Calculated properties

[WC] half-Heusler PtScSb: formation energy = -1.19 eV/atom
[r2SCAN+SOC] ZnLiAu₄Cd₂Ba₂ in C222, #21 (remark: doubtful): electronic DOS in a window of about ±0.2 eV centered on the Fermi energy = 0.421 states/eV per atom
[mBEEF] CoCr₂ in Fd3̄m, #227, (111) in-plane biaxial strain of -1%: average volume per atom = 10.7 Å³/atom
[DFT-HSE06] RbO₂Cl in C2/c, #15: formation energy = -0.65 eV/atom
[DFT-HSE06] IrPt₅Si₃ in Amm2, #38: electronic DOS in a window of about ±0.2 eV centered on the Fermi energy = 0.321 states/eV per atom
[PBEsol on HSE06 bands+SOC] SiP in R3m, at 1 GPa: orientation-averaged electron mobility at room temperature = 509.7 cm²/(V s), 300 K electron mobility parallel to the basal plane = 611.2 cm²/(V s), c-axis component of the electron mobility tensor at room temperature = 306.7 cm²/(V s), hole mobility in the ab plane at room temperature = 163.4 cm²/(V s)
[optB86b-vdW] Lu₂AsBi in R3̄m, #166: average volume per atom = 25.8 Å³/atom
[PET-OMat-S (machine-learned potential)] TiSi₃C₄ in P3m1, #156: lowest optical phonon frequency at Γ (imaginary shown as negative) = 114.5 cm-1
[DFT-PBEsol] Cd₃Hg₃SeTe₅ in P3m1, #156: average volume per atom = 33.4 Å³/atom
[DFT-PBEsol] AlZnLiSc in F4̄3m, #216: θ_D from the mean sound velocity = 475.9 K
[HISS] RuTi₃CN in Imm2, #44: electronic DOS in a window of about ±0.2 eV centered on the Fermi energy = 0.415 states/eV per atom
[DFT-r2SCAN] Cd₃HgSe₂Te₂ in Cmm2, #35: formation energy = -0.53 eV/atom
[DFT-r2SCAN] NaLiO2 in P63/mmc: total (electronic + ionic) dielectric constant = 5.8
[rev-vdW-DF2] magnesium germanium diarsenide (MgGeAs₂) in Pna2₁, #33: average electron effective mass = 0.08 mₑ
[DFT-HSE06] ordered Mg₀.₄Cd₀.₆S in R3m, #160: theoretical E_g^dir = 2.715 eV
[SevenNet-0 (machine-learned potential)] Hf2ZrCu in P4/mmm: average volume per atom = 19.9 Å³/atom
[DFT (LDA)] ordered MgS₀.₆Se₀.₄ in Cm, #8, (001) in-plane biaxial strain of -1.2%: average volume per atom = 23.1 Å³/atom
[DFT-HSE06] AgPdZn₃ in C2/c, #15, constrained to the Ni₃PdAg lattice: theoretical E_gap = 0.00 eV
[MACE-MPA-0 (machine-learned potential)] Ga₂Sb₂TeS₃Se₂ in P1, #1, constrained to the Ga₂Al₂TeS₃Se₂ lattice (remark: without LO-TO splitting): maximum zone-center phonon frequency (no LO-TO splitting) = 339 cm-1
[r2SCAN+D3(BJ)] C3ClN in P21/m: formation energy = 0.61 eV/atom
[DFT-r2SCAN] WLuO₄ in Cmmm, #65 (remark: doubtful: a missing or small moment may come from starting with too little spin, or none): electronic DOS in a window of about ±0.2 eV centered on the Fermi energy = 0.430 states/eV per atom
[HSE06+D3(BJ)] carbon ditelluride (CTe₂) in R3̄c, #167 (remark: without LO-TO splitting): maximum zone-center phonon frequency (no LO-TO splitting) = 1156 cm-1
[DFT-r2SCAN] Al₄Ni₃Cu in Cmmm, #65: average volume per atom = 12.0 Å³/atom
[DFT-HSE06] anti-ReO3 tricopper nitride, under uniaxial strain of +1.5% in the [111] direction: lowest optical phonon frequency at Γ (imaginary shown as negative) = 101.2 cm-1